Calculated properties

When the etch step (*O)SiF3 + CF4(g) → *OCF3 + SiF4(g) (CF4 breaking the last Si-O back bond; once the site has reacted with 2 HF) on α-cristobalite SiO2(101) with 4.9 single silanols per nm² (1.63 nm² cell) is calculated with HSE06-D3(BJ)//r²SCAN+rVV10 (remark: not checked against measurements), the E_ads = E(surface + reactant) − E(surface) − E(reactant) is -0.15 eV, the reaction energy from separated reactants to separated products is 0.07 eV, the reaction energy before product desorption (relative to isolated reactants) is -0.03 eV and the E_des of the gaseous product is 0.10 eV.
When the reaction [C2H3O2]* + Ru(dmpd)2 → dmpd* + [C2H3O2]Ru(dmpd)* (Ru(dmpd)2 = bis(2,4-dimethylpentadienyl)ruthenium) at a full inhibitor layer of acetic acid (bound by AcOH → C2H3O2* + ½ H2; 7.6 per nm²), less one molecule per cell, on bare Ru(0001) (1.57 nm² cell, gas at 10 Pa) is calculated with transition-state theory on r²SCAN+rVV10 (remark: not checked against measurements; from a constrained structure, not a true saddle; with estimated vibrations), the log10 of the pre-exponential factor for the reaction from the adsorbed state in s⁻¹ at 250 °C is 12.3 and the log10[k(250 °C)/s⁻¹] for the adsorbed precursor state reacting is -36.8.
We ran transition-state theory on rev-vdW-DF2//r²SCAN+rVV10 on the reaction N-H* + MoO2Cl2 → N-MoO2Cl* + HCl at a full inhibitor layer of 1,2,4-triazole (bound by triazole + NH2* → C2H2N3* + NH3; 3.4 per nm²) on amorphous Si3N4 with 4.3 NH2 and 4.3 NH per nm² (1.16 nm² cell, gas at 10 Pa) (remark: not checked against measurements; its edge-sharing tetrahedra may be unusually reactive; one patch of a glass that a learned potential made; the slab has a lower form; with estimated vibrations) and found that its Arrhenius activation energy of the reaction from the adsorbed state at 400 °C is 1.69 eV, its log10[k(400 °C)/s⁻¹] for the adsorbed precursor state reacting is 0.5 and its decadic logarithm of the reaction probability per incident molecule at 400 °C is -9.1.
We ran HSE06 on r²SCAN+rVV10 geometries on Ca/Si co-substituted wurtzite GaN with cation-site fractions of 25% Ca and 25% Si (cell and ions relaxed to zero stress, single Ga24Ca12Si12N48 SQS cell) (remark: this method missed its lab check) and found that its calculated VBM–CBM gap (counting any defect levels) is 2.65 eV.
We ran B3LYP-D4/C-PCM with 12 explicit outer waters on the TiOF(OH)3²⁻ ion in water solution (square pyramidal, singlet) and found that its Ti–F bond length (avg.) is 1.952 angstrom, its mean distance from titanium to its oxo oxygen atoms is 1.687 angstrom, its mean titanium–oxygen distance for coordinated OH⁻ is 1.974 angstrom, its no. of H-bonds donated to outer H₂O is 2 and its number of hydrogen bonds donated to the solute by outer-shell water molecules is 8.
When a Ga atom (bonded to 4 O; 3.99 Å from the defect) at an O vacancy (charge 0; the missing O was bonded to 2 In and 2 Ga; nearest metals Ga at 1.5 Å, In at 1.9 Å, In at 2.3 Å, Ga at 2.5 Å and Ga at 3.4 Å) in amorphous In-Ga-O with In:Ga = 1:2 is calculated with HSE06 on r²SCAN geometries (remark: such values missed their lab check; a learned potential made the glass), the ⁷¹Ga NMR quadrupolar coupling parameter C_Q is 16.3 MHz.
We ran r²SCAN on r²SCAN+rVV10 geometries on an N atom (in C6H18N3O3Zr; bonded to 2 C and Zr) of the adsorbed product of the step O-Zr(NMe2)3* + O3 → O-Zr(NMe2)2(NMeCH2-OOOH)* (earlier: Zr(NMe2)4 binds at O-H and loses NMe2 as HNMe2) on hydroxylated monoclinic ZrO2(-111) surface (4.5 bridging OH/nm²) (θ = 0.75 nm⁻²) (remark: the product may have lower forms) and found that its ground-state partial charge on N from Bader analysis is -1.29 e, its atoms-in-molecules (AIM) charge on N with the core vacancy present and its charge counted is -1.21 e and its increase in the adsorbate's Bader electron population with the core hole (an overestimate of the charge transfer) is 0.22.
When a free-standing (111) slab, 1.84 nm thick, of CoSi2 (Fm-3m) (18-atomic-layer slab, both surfaces Si-terminated, unrelaxed spacing of 0.77 Å to the subsurface Co layer, ordered F adlayer (8.2 atoms/nm²) on the top surface, T = 300 K, transport along [1-21]) is calculated with RPBE on rescaled r²SCAN geometries (remark: not checked against measurements; partly reconstructed from the ideal cut), the ballistic conductance normalised to width is 16.5 G₀/nm, the ballistic conductance per unit area is 0.686 ×10¹⁵ S/m², the ratio of ballistic conductance per cross-sectional area to that of the bulk is 0.860, the σ/σ_bulk in the constant relaxation time approximation with τ = τ_bulk is 0.716 and the G_bal/G_bal,clean along the same crystal direction is 0.863.